Simulation summary

crystal	system	theory	remark	stable charge across the gap of amorphous InGaZn4O7 [e]
Sn substituting for Zn, with H added, near the a-Al$_{2}$O$_{3}$/a-InGaZn$_{4}$O$_{7}$ interface	2.3 angstroms inside the InGaZn$_{4}$O$_{7}$ (amorphous) from interface 1	r2SCAN meta-GGA	one site in one model; shallow levels aren't counted	3
Al replacing Zn near the interface of an amorphous HfO$_{2}$ layer on amorphous InGaZn$_{4}$O$_{7}$	6.8 angstroms inside the InGaZn$_{4}$O$_{7}$ (amorphous) from interface 1	r2SCAN meta-GGA	one site in one model; shallow levels aren't counted	1